Simulation summary

| Crystal | Space group | System | Method | Result |
|---|---|---|---|---|
| RuSn<sub>4</sub> | Ccce, no. 68 | (110)-oriented surface, film 10.9 angstroms in thickness | HSE06 | electronic DOS in a window of about ±0.2 eV centered on the Fermi energy 0.381 states/eV per atom |
| Ba<sub>4</sub>P<sub>2</sub>O | Cmce, no. 64 | (110)-oriented surface, film 13.0 angstroms in thickness | HISS+SOC | computed band gap E<sub>g</sub> 1.5 eV |
| BaInTaO<sub>5</sub> | - | (110) surface slab, roughly 11 angstroms thick, using the ordered phase's crystallographic axes, outermost barium atoms replaced by calcium | PBEsol | average nearest-neighbor distance 2.015 Å; vertical distance between the top and bottom atoms 8.847 Å; distance from a substituted site to the nearest host atom in the film 2.223 Å |
| Nb<sub>4</sub>WMo<sub>5</sub> | P4/mmm, no. 123 | - | PBEsol | electronic DOS in a window of about ±0.4 eV centered on the Fermi energy 0.595 states/eV per atom |